Simulation summary

orthorhombic Hf₃Co₂Ir₂Si₅ (space group Pmm2, #25) / BEEF-vdW / ΔH_f: -0.6 eV per atom